Computed values

According to DFT (r2SCAN), C on Ga's site with added H near the interface of Al2O3 on GaN(0001) (3.3 Å into the GaN from interface 1, the Ga face, (0001), of GaN against Al2O3) (remark: one site in one model; not checked against measurements) has a binding energy (positive if bound) relative to interstitial H 5.1 Å into the GaN, Fermi level at the CBM of GaN of 3.03 eV.